Simulation summary

[rev-vdW-DF2] splitting of Ru(PF3)4* into Ru(PF3)3* + PF3* on the mixed aluminum/ruthenium-terminated RuAl(110) surface: breaking Ru-P bond distance at the TS = 2.91 Å, imaginary frequency of the transition state (magnitude, rigid slab) = 59 cm⁻¹, Bader charge on the adsorbate in the transition state (net) = -0.71 e, ZPE correction to the forward barrier = 0.01 eV